Relaxed structures from a DFT study of the etch step (*N)3Si(OH) + H2O(g) → (*N)2Si(OH)2 + *NH (H2O breaking the Si-N back bond, with a neighbouring group of the surface as the proton's relay) on β-Si3N4(10-10) with 4.5 NH2 and 4.5 NH per nm²

They can include metastable forms, forms that only their symmetry keeps from distorting, and reference structures, such as a clean host or a free molecule. Many lattices were held, and may come from another functional. Learned potentials proposed many of the starting structures, and made any amorphous part.

A slab (31 H, 53 N, 2 O and 36 Si atoms), relaxed in r2SCAN+rVV10 with the first 48 atoms held:
122
Lattice="11.5584 0 0 -1.5723 11.451 0 0 0 25" pbc="T T F"
H 10.957 0.417 6
H 8.768 2.325 6
H 6.58 4.234 6
H 4.391 6.142 6
H 2.203 8.051 6
H 0.014 9.96 6
H 4.838 0.961 7.159
H 2.649 2.869 7.159
H 0.461 4.778 7.159
H 9.831 6.686 7.159
H 7.642 8.595 7.159
H 5.454 10.504 7.159
Si 10.872 0.317 7.477
Si 8.683 2.225 7.477
Si 6.495 4.134 7.477
Si 4.306 6.042 7.477
Si 2.118 7.951 7.477
Si -0.071 9.859 7.477
N 5.232 0.477 7.955
N 9.247 0.663 7.975
N 3.044 2.386 7.955
N 7.058 2.571 7.975
N 0.855 4.294 7.955
N 4.87 4.48 7.975
N 10.225 6.203 7.955
N 2.681 6.388 7.975
N 8.037 8.111 7.955
N 0.493 8.297 7.975
N 5.848 10.02 7.955
N 9.863 10.205 7.975
N 0.355 1.511 8.179
N 9.725 3.42 8.179
N 7.536 5.328 8.179
N 5.348 7.237 8.179
N 3.159 9.145 8.179
N 0.971 11.054 8.179
Si 1.998 1.187 8.629
Si -0.191 3.095 8.629
Si 9.18 5.003 8.629
Si 6.991 6.912 8.629
Si 4.803 8.82 8.629
Si 2.614 10.729 8.629
Si 6.138 1.516 8.997
Si 3.95 3.425 8.997
Si 1.761 5.333 8.997
Si -0.427 7.242 8.997
Si 8.943 9.15 8.997
Si 6.754 11.059 8.997
N 7.253 0.599 9.947
N 2.873 4.416 9.947
N 0.685 6.323 9.942
N 10.057 8.235 9.946
N 7.871 10.145 9.948
N 5.059 2.503 9.95
N 2.746 10.824 10.349
N 2.116 1.271 10.352
N -0.069 3.176 10.358
N 9.301 5.086 10.358
N 7.114 6.994 10.358
N 4.935 8.908 10.353
Si 3.244 0.355 11.297
Si 1.051 2.257 11.306
Si 10.415 4.161 11.307
Si 8.227 6.071 11.31
Si 6.044 7.984 11.31
Si 3.86 9.897 11.297
Si 7.372 0.724 11.676
Si 5.178 2.625 11.68
Si 2.993 4.537 11.674
Si 0.803 6.438 11.667
Si 10.173 8.354 11.673
Si 7.99 10.264 11.679
N 6.817 2.301 12.147
N 2.435 6.111 12.148
N 0.249 8.008 12.148
N 9.008 0.39 12.156
N 4.625 4.205 12.155
N 9.628 9.929 12.159
N 4.126 1.426 12.296
N 1.941 3.334 12.311
N -0.239 5.231 12.309
N 9.138 7.137 12.309
N 2.947 8.846 12.327
N 6.959 9.044 12.305
N 0.761 10.747 12.32
N 4.764 10.959 12.287
N 0.154 1.221 12.374
N 9.521 3.124 12.368
N 7.33 5.033 12.371
N 5.139 6.944 12.367
Si 10.081 1.554 12.844
Si 7.891 3.458 12.848
Si 5.701 5.369 12.848
Si 3.509 7.284 12.83
Si 1.321 9.19 12.789
Si -0.849 11.108 12.836
H 2.302 2.884 13.145
H 0.172 4.748 13.1
H 9.538 6.662 13.11
H 7.324 8.594 13.136
H 4.965 10.623 13.219
H 4.235 1.13 13.262
O 1.195 9.039 14.43
N 3.424 7.079 14.548
N 10.045 1.328 14.563
N 7.832 3.208 14.559
N 5.639 5.135 14.562
N -0.813 11.053 14.577
H 9.113 1.496 14.935
H 6.92 3.457 14.937
H 4.729 5.392 14.94
H 2.506 7.3 14.922
H 1.62 9.792 14.886
H -0.63 10.119 14.933
H 2.395 0.202 15.041
H 9.864 11.402 14.957
H 10.68 1.947 15.059
H 8.538 3.716 15.08
H 6.344 5.659 15.07
H 4.096 7.647 15.055
O 3.385 0.213 15.184
H 3.525 0.612 16.048

A slab (31 H, 53 N, 2 O and 36 Si atoms), relaxed in r2SCAN+rVV10 with the first 48 atoms held:
122
Lattice="11.5584 0 0 -1.5723 11.451 0 0 0 25" pbc="T T F"
H 10.957 0.417 6
H 8.768 2.325 6
H 6.58 4.234 6
H 4.391 6.142 6
H 2.203 8.051 6
H 0.014 9.96 6
H 4.838 0.961 7.159
H 2.649 2.869 7.159
H 0.461 4.778 7.159
H 9.831 6.686 7.159
H 7.642 8.595 7.159
H 5.454 10.504 7.159
Si 10.872 0.317 7.477
Si 8.683 2.225 7.477
Si 6.495 4.134 7.477
Si 4.306 6.042 7.477
Si 2.118 7.951 7.477
Si -0.071 9.859 7.477
N 5.232 0.477 7.955
N 9.247 0.663 7.975
N 3.044 2.386 7.955
N 7.058 2.571 7.975
N 0.855 4.294 7.955
N 4.87 4.48 7.975
N 10.225 6.203 7.955
N 2.681 6.388 7.975
N 8.037 8.111 7.955
N 0.493 8.297 7.975
N 5.848 10.02 7.955
N 9.863 10.205 7.975
N 0.355 1.511 8.179
N 9.725 3.42 8.179
N 7.536 5.328 8.179
N 5.348 7.237 8.179
N 3.159 9.145 8.179
N 0.971 11.054 8.179
Si 1.998 1.187 8.629
Si -0.191 3.095 8.629
Si 9.18 5.003 8.629
Si 6.991 6.912 8.629
Si 4.803 8.82 8.629
Si 2.614 10.729 8.629
Si 6.138 1.516 8.997
Si 3.95 3.425 8.997
Si 1.761 5.333 8.997
Si -0.427 7.242 8.997
Si 8.943 9.15 8.997
Si 6.754 11.059 8.997
N 7.255 0.603 9.948
N 5.058 2.502 9.949
N 2.871 4.407 9.944
N 0.683 6.32 9.939
N 10.053 8.235 9.945
N 7.867 10.145 9.949
N 2.118 1.273 10.351
N -0.066 3.187 10.357
N 9.301 5.085 10.36
N 7.112 6.989 10.362
N 4.93 8.898 10.357
N 2.753 10.823 10.352
Si 3.231 0.333 11.293
Si 1.054 2.27 11.289
Si 10.428 4.182 11.31
Si 8.232 6.073 11.315
Si 6.019 7.954 11.309
Si 3.829 9.856 11.307
Si 7.337 0.702 11.679
Si 5.168 2.618 11.677
Si 2.98 4.526 11.672
Si 0.806 6.502 11.671
Si 10.233 8.335 11.677
Si 7.953 10.232 11.673
N 2.423 6.08 12.143
N 0.305 8.076 12.127
N 8.976 0.359 12.172
N 6.802 2.282 12.153
N 4.612 4.186 12.162
N 9.581 9.896 12.169
N 0.126 1.21 12.321
N 4.128 1.402 12.295
N 1.939 3.313 12.325
N -0.233 5.255 12.304
N 9.145 7.142 12.315
N 2.935 8.791 12.314
N 6.923 9.022 12.327
N 0.712 10.736 12.278
N 4.754 10.915 12.329
N 9.521 3.119 12.36
N 7.327 5.021 12.367
N 5.122 6.915 12.364
Si -0.876 11.089 12.645
Si 10.056 1.542 12.803
Si 7.883 3.446 12.836
Si 3.482 7.256 12.812
Si 5.693 5.352 12.851
H 5.302 10.349 12.976
H 2.391 2.806 13.078
H 0.183 4.788 13.102
H 9.571 6.647 13.092
H 7.392 8.502 13.064
Si 1.426 9.316 13.1
H 4.331 1.032 13.216
H 3.194 10.574 13.963
O 2.307 10.354 14.274
N 10.101 1.301 14.544
N 7.846 3.172 14.546
N 3.339 7.037 14.531
O 0.658 8.682 14.499
N -0.91 10.987 14.506
N 5.645 5.133 14.567
H 11.331 0.002 14.819
H 2.374 6.942 14.832
H -0.812 10.003 14.783
H 1.477 0.018 14.888
H 9.16 1.371 14.929
H 6.926 3.372 14.934
H 4.757 5.463 14.945
H 10.629 2.048 14.993
H 8.519 3.727 15.065
H 6.386 5.628 15.054
H 3.764 7.768 15.093
H 1.168 9.06 15.231

A slab (31 H, 53 N, 2 O and 36 Si atoms), relaxed in r2SCAN+rVV10 with the first 48 atoms held:
122
Lattice="11.5584 0 0 -1.5723 11.451 0 0 0 25" pbc="T T F"
H 10.957 0.417 6
H 8.768 2.325 6
H 6.58 4.234 6
H 4.391 6.142 6
H 2.203 8.051 6
H 0.014 9.96 6
H 4.838 0.961 7.159
H 2.649 2.869 7.159
H 0.461 4.778 7.159
H 9.831 6.686 7.159
H 7.642 8.595 7.159
H 5.454 10.504 7.159
Si 10.872 0.317 7.477
Si 8.683 2.225 7.477
Si 6.495 4.134 7.477
Si 4.306 6.042 7.477
Si 2.118 7.951 7.477
Si -0.071 9.859 7.477
N 5.232 0.477 7.955
N 9.247 0.663 7.975
N 3.044 2.386 7.955
N 7.058 2.571 7.975
N 0.855 4.294 7.955
N 4.87 4.48 7.975
N 10.225 6.203 7.955
N 2.681 6.388 7.975
N 8.037 8.111 7.955
N 0.493 8.297 7.975
N 5.848 10.02 7.955
N 9.863 10.205 7.975
N 0.355 1.511 8.179
N 9.725 3.42 8.179
N 7.536 5.328 8.179
N 5.348 7.237 8.179
N 3.159 9.145 8.179
N 0.971 11.054 8.179
Si 1.998 1.187 8.629
Si -0.191 3.095 8.629
Si 9.18 5.003 8.629
Si 6.991 6.912 8.629
Si 4.803 8.82 8.629
Si 2.614 10.729 8.629
Si 6.138 1.516 8.997
Si 3.95 3.425 8.997
Si 1.761 5.333 8.997
Si -0.427 7.242 8.997
Si 8.943 9.15 8.997
Si 6.754 11.059 8.997
N 5.065 2.508 9.941
N 2.875 4.42 9.945
N 0.689 6.326 9.946
N 10.053 8.229 9.945
N 7.869 10.138 9.949
N 7.252 0.599 9.952
N 2.127 1.285 10.355
N -0.07 3.18 10.36
N 9.297 5.085 10.36
N 7.11 6.999 10.357
N 4.911 8.895 10.351
N 2.743 10.825 10.351
Si 3.243 0.359 11.295
Si 1.05 2.265 11.307
Si 10.42 4.172 11.314
Si 8.229 6.08 11.312
Si 6.044 7.989 11.309
Si 3.857 9.897 11.302
Si 7.37 0.711 11.683
Si 5.184 2.624 11.662
Si 2.991 4.544 11.67
Si 0.814 6.452 11.676
Si 10.181 8.356 11.671
Si 7.981 10.26 11.68
N 4.626 4.194 12.132
N 0.261 8.029 12.134
N 9.007 0.391 12.162
N 6.813 2.296 12.156
N 2.452 6.117 12.17
N 9.625 9.933 12.151
N 4.138 1.422 12.32
N 1.963 3.323 12.317
N -0.21 5.226 12.301
N 9.156 7.137 12.28
N 2.939 8.856 12.336
N 6.941 9.059 12.284
N 0.763 10.768 12.33
N 4.742 10.967 12.309
N 0.157 1.221 12.368
N 9.522 3.13 12.378
N 7.323 5.046 12.381
N 5.142 6.946 12.371
Si 7.889 3.466 12.837
Si 5.677 5.372 12.821
Si 3.516 7.316 12.85
Si 1.326 9.209 12.812
Si -0.857 11.097 12.817
Si 10.086 1.551 12.852
H 4.593 0.896 13.06
H 2.42 2.803 13.059
H 0.16 4.772 13.127
H 9.297 6.861 13.242
H 4.977 10.582 13.226
H 6.748 9.045 13.281
N 5.411 5.171 14.517
O 1.268 9.103 14.453
N -0.832 10.83 14.545
N 10.066 1.291 14.562
N 7.847 3.21 14.555
N 3.502 7.406 14.582
H 0.425 9.517 14.759
H 4.984 4.323 14.857
H 4.731 8.677 14.859
O 5.444 9.378 14.879
H 9.796 10.919 14.947
H 1.335 0.046 15.03
H 9.165 1.536 14.965
H 6.933 3.323 14.972
H 3.795 6.554 15.044
H 2.643 7.788 14.971
H 10.784 1.801 15.065
H 8.501 3.784 15.077
H 5.991 5.617 15.211
H 5.363 9.81 15.733

A slab (31 H, 53 N, 2 O and 36 Si atoms), relaxed in r2SCAN+rVV10 with the first 48 atoms held:
122
Lattice="11.5584 0 0 -1.5723 11.451 0 0 0 25" pbc="T T F"
H 10.957 0.417 6
H 8.768 2.325 6
H 6.58 4.234 6
H 4.391 6.142 6
H 2.203 8.051 6
H 0.014 9.96 6
H 4.838 0.961 7.159
H 2.649 2.869 7.159
H 0.461 4.778 7.159
H 9.831 6.686 7.159
H 7.642 8.595 7.159
H 5.454 10.504 7.159
Si 10.872 0.317 7.477
Si 8.683 2.225 7.477
Si 6.495 4.134 7.477
Si 4.306 6.042 7.477
Si 2.118 7.951 7.477
Si -0.071 9.859 7.477
N 5.232 0.477 7.955
N 9.247 0.663 7.975
N 3.044 2.386 7.955
N 7.058 2.571 7.975
N 0.855 4.294 7.955
N 4.87 4.48 7.975
N 10.225 6.203 7.955
N 2.681 6.388 7.975
N 8.037 8.111 7.955
N 0.493 8.297 7.975
N 5.848 10.02 7.955
N 9.863 10.205 7.975
N 0.355 1.511 8.179
N 9.725 3.42 8.179
N 7.536 5.328 8.179
N 5.348 7.237 8.179
N 3.159 9.145 8.179
N 0.971 11.054 8.179
Si 1.998 1.187 8.629
Si -0.191 3.095 8.629
Si 9.18 5.003 8.629
Si 6.991 6.912 8.629
Si 4.803 8.82 8.629
Si 2.614 10.729 8.629
Si 6.138 1.516 8.997
Si 3.95 3.425 8.997
Si 1.761 5.333 8.997
Si -0.427 7.242 8.997
Si 8.943 9.15 8.997
Si 6.754 11.059 8.997
N 7.251 0.599 9.945
N 5.061 2.505 9.949
N 2.874 4.417 9.947
N 0.685 6.325 9.943
N 10.056 8.236 9.947
N 7.869 10.143 9.947
N 2.121 1.275 10.349
N 2.749 10.821 10.349
N -0.067 3.176 10.359
N 9.302 5.081 10.361
N 7.113 6.989 10.361
N 4.932 8.903 10.356
Si 3.25 0.36 11.293
Si 1.053 2.255 11.305
Si 10.417 4.157 11.312
Si 8.227 6.066 11.312
Si 6.041 7.978 11.312
Si 3.862 9.896 11.301
Si 7.372 0.726 11.672
Si 5.18 2.626 11.68
Si 2.994 4.536 11.674
Si 0.802 6.442 11.668
Si 10.171 8.352 11.675
Si 7.98 10.262 11.676
N 9.006 0.39 12.145
N 6.818 2.301 12.147
N 2.434 6.111 12.148
N 0.251 8.017 12.148
N 4.625 4.205 12.155
N 9.614 9.924 12.165
N 4.131 1.426 12.294
N 1.941 3.333 12.313
N -0.239 5.233 12.312
N 9.139 7.134 12.312
N 2.953 8.844 12.338
N 6.954 9.039 12.309
N 0.763 10.754 12.312
N 4.769 10.958 12.288
N 0.16 1.21 12.365
N 9.528 3.116 12.377
N 7.335 5.029 12.379
N 5.14 6.938 12.373
Si 10.089 1.54 12.848
Si 3.509 7.277 12.835
Si 1.334 9.2 12.79
Si -0.851 11.09 12.82
Si 7.897 3.452 12.852
Si 5.703 5.364 12.852
H 2.317 2.875 13.136
H 0.182 4.747 13.097
H 9.552 6.65 13.102
H 7.352 8.566 13.113
H 5.016 10.595 13.199
H 4.257 1.113 13.255
O 1.288 9.124 14.448
N -0.799 10.825 14.544
N 10.061 1.262 14.553
N 7.847 3.194 14.562
N 5.641 5.126 14.565
N 3.416 7.075 14.553
H 0.41 9.498 14.729
H 6.937 3.441 14.947
H 4.729 5.373 14.944
H 2.503 7.312 14.929
H 1.412 0.016 15.012
H 9.159 1.498 14.959
H 2.101 10.733 14.965
H 9.843 10.932 14.971
O 3.808 0.238 15.127
H 10.78 1.758 15.07
H 8.555 3.707 15.077
H 6.343 5.65 15.077
H 4.096 7.633 15.06
H 4.494 0.295 15.797

A slab (31 H, 53 N, 2 O and 36 Si atoms), relaxed in r2SCAN+rVV10 with the first 48 atoms held:
122
Lattice="11.5584 0 0 -1.5723 11.451 0 0 0 25" pbc="T T F"
H 10.957 0.417 6
H 8.768 2.325 6
H 6.58 4.234 6
H 4.391 6.142 6
H 2.203 8.051 6
H 0.014 9.96 6
H 4.838 0.961 7.159
H 2.649 2.869 7.159
H 0.461 4.778 7.159
H 9.831 6.686 7.159
H 7.642 8.595 7.159
H 5.454 10.504 7.159
Si 10.872 0.317 7.477
Si 8.683 2.225 7.477
Si 6.495 4.134 7.477
Si 4.306 6.042 7.477
Si 2.118 7.951 7.477
Si -0.071 9.859 7.477
N 5.232 0.477 7.955
N 9.247 0.663 7.975
N 3.044 2.386 7.955
N 7.058 2.571 7.975
N 0.855 4.294 7.955
N 4.87 4.48 7.975
N 10.225 6.203 7.955
N 2.681 6.388 7.975
N 8.037 8.111 7.955
N 0.493 8.297 7.975
N 5.848 10.02 7.955
N 9.863 10.205 7.975
N 0.355 1.511 8.179
N 9.725 3.42 8.179
N 7.536 5.328 8.179
N 5.348 7.237 8.179
N 3.159 9.145 8.179
N 0.971 11.054 8.179
Si 1.998 1.187 8.629
Si -0.191 3.095 8.629
Si 9.18 5.003 8.629
Si 6.991 6.912 8.629
Si 4.803 8.82 8.629
Si 2.614 10.729 8.629
Si 6.138 1.516 8.997
Si 3.95 3.425 8.997
Si 1.761 5.333 8.997
Si -0.427 7.242 8.997
Si 8.943 9.15 8.997
Si 6.754 11.059 8.997
N 7.253 0.598 9.947
N 5.058 2.502 9.95
N 2.873 4.416 9.947
N 0.685 6.324 9.943
N 10.058 8.236 9.945
N 7.871 10.146 9.949
N 2.744 10.821 10.348
N 2.115 1.271 10.352
N -0.069 3.176 10.359
N 9.301 5.086 10.359
N 7.114 6.992 10.36
N 4.935 8.908 10.354
Si 3.245 0.354 11.296
Si 1.052 2.258 11.306
Si 10.416 4.163 11.309
Si 8.228 6.072 11.312
Si 6.044 7.985 11.311
Si 3.862 9.898 11.299
Si 7.374 0.726 11.674
Si 5.178 2.626 11.679
Si 2.996 4.538 11.673
Si 0.805 6.44 11.667
Si 10.174 8.355 11.672
Si 7.991 10.266 11.679
N 6.817 2.302 12.143
N 2.437 6.113 12.147
N 0.252 8.01 12.149
N 9.01 0.393 12.158
N 4.627 4.207 12.153
N 9.63 9.931 12.158
N 4.126 1.426 12.295
N 1.942 3.336 12.31
N -0.237 5.232 12.311
N 9.143 7.137 12.31
N 2.951 8.849 12.333
N 6.963 9.044 12.302
N 0.763 10.748 12.322
N 4.766 10.964 12.283
N 0.156 1.222 12.374
N 9.521 3.127 12.372
N 7.333 5.034 12.377
N 5.141 6.945 12.371
Si 10.084 1.556 12.847
Si 7.89 3.456 12.847
Si 3.51 7.285 12.831
Si 1.324 9.192 12.79
Si -0.848 11.108 12.835
Si 5.703 5.369 12.851
H 2.299 2.89 13.147
H 0.183 4.744 13.095
H 9.56 6.652 13.098
H 7.312 8.604 13.145
H 4.912 10.679 13.242
H 4.216 1.143 13.266
O 1.198 9.043 14.432
N 10.06 1.336 14.566
N 7.821 3.187 14.556
N 5.635 5.132 14.564
N 3.42 7.076 14.55
N -0.811 11.049 14.577
H 9.136 1.523 14.948
H 6.898 3.404 14.927
H 4.731 5.411 14.94
H 2.497 7.284 14.919
H 1.622 9.796 14.887
H -0.619 10.116 14.93
H 2.388 0.213 15.036
H 10.716 1.943 15.05
H 9.866 11.391 14.961
H 8.5 3.724 15.087
H 6.353 5.637 15.074
H 4.079 7.656 15.061
O 3.377 0.238 15.184
H 3.506 0.65 16.043

A slab (31 H, 53 N, 2 O and 36 Si atoms), relaxed in r2SCAN+rVV10 with the first 48 atoms held:
122
Lattice="11.5584 0 0 -1.5723 11.451 0 0 0 25" pbc="T T F"
H 10.957 0.417 6
H 8.768 2.325 6
H 6.58 4.234 6
H 4.391 6.142 6
H 2.203 8.051 6
H 0.014 9.96 6
H 4.838 0.961 7.159
H 2.649 2.869 7.159
H 0.461 4.778 7.159
H 9.831 6.686 7.159
H 7.642 8.595 7.159
H 5.454 10.504 7.159
Si 10.872 0.317 7.477
Si 8.683 2.225 7.477
Si 6.495 4.134 7.477
Si 4.306 6.042 7.477
Si 2.118 7.951 7.477
Si -0.071 9.859 7.477
N 5.232 0.477 7.955
N 9.247 0.663 7.975
N 3.044 2.386 7.955
N 7.058 2.571 7.975
N 0.855 4.294 7.955
N 4.87 4.48 7.975
N 10.225 6.203 7.955
N 2.681 6.388 7.975
N 8.037 8.111 7.955
N 0.493 8.297 7.975
N 5.848 10.02 7.955
N 9.863 10.205 7.975
N 0.355 1.511 8.179
N 9.725 3.42 8.179
N 7.536 5.328 8.179
N 5.348 7.237 8.179
N 3.159 9.145 8.179
N 0.971 11.054 8.179
Si 1.998 1.187 8.629
Si -0.191 3.095 8.629
Si 9.18 5.003 8.629
Si 6.991 6.912 8.629
Si 4.803 8.82 8.629
Si 2.614 10.729 8.629
Si 6.138 1.516 8.997
Si 3.95 3.425 8.997
Si 1.761 5.333 8.997
Si -0.427 7.242 8.997
Si 8.943 9.15 8.997
Si 6.754 11.059 8.997
N 7.261 0.61 9.934
N 5.068 2.514 9.937
N 2.873 4.415 9.946
N 0.68 6.319 9.935
N 10.048 8.226 9.939
N 7.872 10.144 9.943
N 2.103 1.244 10.361
N -0.075 3.154 10.364
N 9.296 5.077 10.369
N 7.096 6.986 10.364
N 4.92 8.901 10.366
N 2.755 10.834 10.364
Si 3.262 0.384 11.315
Si 1.054 2.248 11.322
Si 10.415 4.147 11.319
Si 8.211 6.062 11.318
Si 6.036 7.98 11.326
Si 3.88 9.917 11.314
Si 7.4 0.759 11.655
Si 5.215 2.675 11.654
Si 3.01 4.563 11.67
Si 0.8 6.426 11.654
Si 10.145 8.34 11.659
Si 8.015 10.283 11.664
N 9.033 0.407 12.121
N 6.847 2.332 12.112
N 4.643 4.239 12.142
N 2.444 6.145 12.131
N 0.18 7.947 12.119
N 9.655 9.94 12.143
N 4.193 1.464 12.257
N 1.965 3.342 12.297
N -0.219 5.199 12.315
N 9.076 7.156 12.321
N 6.962 9.07 12.305
N 4.832 10.971 12.323
N 0.188 1.211 12.419
N 9.54 3.118 12.406
N 7.333 5.036 12.4
N 5.133 6.97 12.411
N 3.034 8.951 12.488
N 0.88 10.87 12.515
Si 10.104 1.538 12.87
Si 7.907 3.463 12.868
Si 5.704 5.392 12.879
Si 3.484 7.326 12.869
H 5.43 10.36 12.885
Si -0.796 11.076 12.858
H 0.226 4.681 13.065
H 9.53 6.653 13.079
H 0.349 8.117 13.115
H 7.36 8.592 13.106
H 2.265 2.945 13.178
H 4.182 1.285 13.254
Si 1.976 9.901 13.499
H 3.72 11.134 13.898
O 2.91 10.905 14.403
O 1.109 8.984 14.54
N 10.026 1.227 14.567
N 7.826 3.177 14.568
N 5.629 5.138 14.586
N 3.348 7.045 14.573
N -0.871 10.765 14.582
H 0.262 9.475 14.764
H 9.108 1.443 14.95
H 2.394 7.098 14.914
H 9.732 10.799 14.929
H 6.911 3.398 14.955
H 4.731 5.435 14.964
H 10.72 1.714 15.123
H 8.527 3.668 15.113
H 6.358 5.619 15.103
H 3.896 7.681 15.144
H -0.344 11.445 15.126

A slab (31 H, 53 N, 2 O and 36 Si atoms), relaxed in r2SCAN+rVV10 with the first 48 atoms held:
122
Lattice="11.5584 0 0 -1.5723 11.451 0 0 0 25" pbc="T T F"
H 10.957 0.417 6
H 8.768 2.325 6
H 6.58 4.234 6
H 4.391 6.142 6
H 2.203 8.051 6
H 0.014 9.96 6
H 4.838 0.961 7.159
H 2.649 2.869 7.159
H 0.461 4.778 7.159
H 9.831 6.686 7.159
H 7.642 8.595 7.159
H 5.454 10.504 7.159
Si 10.872 0.317 7.477
Si 8.683 2.225 7.477
Si 6.495 4.134 7.477
Si 4.306 6.042 7.477
Si 2.118 7.951 7.477
Si -0.071 9.859 7.477
N 5.232 0.477 7.955
N 9.247 0.663 7.975
N 3.044 2.386 7.955
N 7.058 2.571 7.975
N 0.855 4.294 7.955
N 4.87 4.48 7.975
N 10.225 6.203 7.955
N 2.681 6.388 7.975
N 8.037 8.111 7.955
N 0.493 8.297 7.975
N 5.848 10.02 7.955
N 9.863 10.205 7.975
N 0.355 1.511 8.179
N 9.725 3.42 8.179
N 7.536 5.328 8.179
N 5.348 7.237 8.179
N 3.159 9.145 8.179
N 0.971 11.054 8.179
Si 1.998 1.187 8.629
Si -0.191 3.095 8.629
Si 9.18 5.003 8.629
Si 6.991 6.912 8.629
Si 4.803 8.82 8.629
Si 2.614 10.729 8.629
Si 6.138 1.516 8.997
Si 3.95 3.425 8.997
Si 1.761 5.333 8.997
Si -0.427 7.242 8.997
Si 8.943 9.15 8.997
Si 6.754 11.059 8.997
N 7.262 0.601 9.936
N 5.077 2.515 9.935
N 2.88 4.414 9.94
N 0.684 6.311 9.933
N 10.055 8.223 9.941
N 7.873 10.136 9.95
N 2.102 1.288 10.365
N -0.094 3.182 10.364
N 9.271 5.097 10.369
N 7.064 6.998 10.365
N 4.877 8.896 10.362
N 2.738 10.852 10.364
Si 3.254 0.402 11.311
Si 1.038 2.273 11.322
Si 10.397 4.162 11.32
Si 8.193 6.077 11.318
Si 6.008 7.992 11.326
Si 3.864 9.926 11.318
Si 0.798 6.424 11.65
Si 7.401 0.763 11.653
Si 5.213 2.675 11.656
Si 3.009 4.578 11.661
Si 10.148 8.344 11.663
Si 7.999 10.283 11.676
N 9.027 0.411 12.141
N 6.843 2.338 12.109
N 4.641 4.246 12.122
N 2.445 6.155 12.122
N 0.186 7.943 12.117
N 9.646 9.939 12.156
N 4.144 1.501 12.326
N 1.972 3.35 12.305
N -0.212 5.187 12.317
N 9.091 7.149 12.318
N 6.954 9.063 12.294
N 4.788 11.018 12.256
N 0.164 1.232 12.404
N 9.511 3.141 12.403
N 7.309 5.063 12.409
N 5.111 6.992 12.429
N 3.026 8.983 12.522
N 0.847 10.876 12.477
Si 10.088 1.563 12.873
H 3.447 2.002 12.883
Si 7.882 3.484 12.868
Si 5.679 5.406 12.879
Si 3.463 7.345 12.881
Si -0.816 11.096 12.851
H 1.434 3.68 13.1
H 10.783 5.561 13.075
H 8.528 7.489 13.089
H 0.351 8.117 13.114
H 6.563 9.248 13.209
H 4.66 10.944 13.257
Si 1.935 9.938 13.493
H 4.47 0.395 13.893
O 2.774 11.016 14.405
O 1.104 8.981 14.531
N 10.028 1.27 14.575
N 7.802 3.191 14.568
N 5.594 5.134 14.583
N 3.315 7.041 14.58
N -0.86 10.808 14.58
H 0.275 9.481 14.791
H 6.881 3.396 14.949
H 2.359 7.096 14.915
H 9.752 10.865 14.949
H 9.116 1.502 14.963
H 4.688 5.412 14.958
H 1.265 0.036 15.099
H 10.733 1.76 15.114
H 8.489 3.701 15.115
H 6.311 5.617 15.113
H 3.862 7.664 15.166

A slab (31 H, 53 N, 2 O and 36 Si atoms), relaxed in r2SCAN+rVV10 with the first 48 atoms held:
122
Lattice="11.5584 0 0 -1.5723 11.451 0 0 0 25" pbc="T T F"
H 10.957 0.417 6
H 8.768 2.325 6
H 6.58 4.234 6
H 4.391 6.142 6
H 2.203 8.051 6
H 0.014 9.96 6
H 4.838 0.961 7.159
H 2.649 2.869 7.159
H 0.461 4.778 7.159
H 9.831 6.686 7.159
H 7.642 8.595 7.159
H 5.454 10.504 7.159
Si 10.872 0.317 7.477
Si 8.683 2.225 7.477
Si 6.495 4.134 7.477
Si 4.306 6.042 7.477
Si 2.118 7.951 7.477
Si -0.071 9.859 7.477
N 5.232 0.477 7.955
N 9.247 0.663 7.975
N 3.044 2.386 7.955
N 7.058 2.571 7.975
N 0.855 4.294 7.955
N 4.87 4.48 7.975
N 10.225 6.203 7.955
N 2.681 6.388 7.975
N 8.037 8.111 7.955
N 0.493 8.297 7.975
N 5.848 10.02 7.955
N 9.863 10.205 7.975
N 0.355 1.511 8.179
N 9.725 3.42 8.179
N 7.536 5.328 8.179
N 5.348 7.237 8.179
N 3.159 9.145 8.179
N 0.971 11.054 8.179
Si 1.998 1.187 8.629
Si -0.191 3.095 8.629
Si 9.18 5.003 8.629
Si 6.991 6.912 8.629
Si 4.803 8.82 8.629
Si 2.614 10.729 8.629
Si 6.138 1.516 8.997
Si 3.95 3.425 8.997
Si 1.761 5.333 8.997
Si -0.427 7.242 8.997
Si 8.943 9.15 8.997
Si 6.754 11.059 8.997
N 7.261 0.611 9.934
N 5.073 2.517 9.94
N 2.872 4.414 9.946
N 0.678 6.317 9.936
N 10.048 8.226 9.94
N 7.872 10.141 9.941
N 2.099 1.243 10.362
N -0.078 3.15 10.363
N 9.295 5.074 10.368
N 7.097 6.991 10.361
N 4.922 8.907 10.365
N 2.754 10.837 10.363
Si 3.264 0.388 11.316
Si 1.053 2.249 11.324
Si 10.413 4.142 11.319
Si 8.208 6.061 11.314
Si 6.032 7.979 11.322
Si 3.878 9.919 11.312
Si 7.395 0.765 11.654
Si 5.225 2.679 11.661
Si 3.008 4.56 11.67
Si 0.798 6.424 11.655
Si 10.146 8.336 11.661
Si 8.013 10.273 11.66
N 9.026 0.394 12.11
N 6.86 2.337 12.134
N 4.64 4.239 12.144
N 2.441 6.143 12.132
N 0.181 7.947 12.122
N 9.654 9.938 12.148
N 4.202 1.462 12.256
N 1.966 3.339 12.295
N -0.225 5.199 12.307
N 9.07 7.157 12.319
N 6.959 9.067 12.309
N 4.834 10.97 12.324
N 0.183 1.216 12.43
N 9.543 3.107 12.406
N 7.318 5.037 12.378
N 5.126 6.97 12.399
N 3.031 8.952 12.482
N 0.879 10.876 12.518
Si 10.09 1.527 12.846
Si 7.919 3.495 12.896
Si 5.7 5.396 12.873
Si 3.481 7.326 12.864
H 5.444 10.347 12.861
Si -0.797 11.077 12.859
H 0.159 4.725 13.114
H 9.49 6.668 13.104
H 0.352 8.117 13.118
H 7.382 8.563 13.083
H 2.236 2.969 13.197
H 4.173 1.298 13.255
Si 1.98 9.903 13.498
H 3.723 11.135 13.871
O 2.922 10.906 14.394
N 9.946 1.155 14.529
O 1.118 8.986 14.543
N 7.927 3.469 14.605
N 5.641 5.155 14.578
N 3.35 7.047 14.569
N -0.859 10.759 14.586
H 0.272 9.48 14.767
H 9.056 0.832 14.879
H 2.398 7.105 14.915
H 9.747 10.757 14.935
H 4.751 5.456 14.971
H 1.22 0.002 15.13
H 8.55 2.827 15.066
H 7.041 3.578 15.08
H 6.392 5.611 15.085
H 3.903 7.682 15.136
H 10.456 1.67 15.233
